First-principles data

## AsGa2In2Sb3 (Pmm2, #25), +1% biaxial strain in the (100) plane
SevenNet-0 (machine-learned potential) results
remark: without LO-TO splitting
top zone-centre optical mode: 196 cm⁻¹

## Ag3Ni2 (R-3m, #166), on the lattice of Pt2Ag3
EAM (force field) results
remark: without LO-TO splitting
top zone-centre optical mode: 182 cm⁻¹

## Al3Ga (Pm-3m)
DFT (r2SCAN) results
remark: without LO-TO splitting
top zone-centre optical mode: 310 cm⁻¹

## NbSe6Ta2W (R3, #146)
DFT (PBEsol) results
remark: without LO-TO splitting
top zone-centre optical mode: 275 cm⁻¹